We ran MACE-MPA-0+D3(BJ) (machine-learned potential) on cadmium telluride (CdTe) and found that its bulk elastic modulus is 38 GPa. In experiments on it, the bulk modulus is 43.7 GPa. We ran DFT (PBE) on SrMgFeH6 (F-43m) and found that its E_f is -0.35 eV per atom.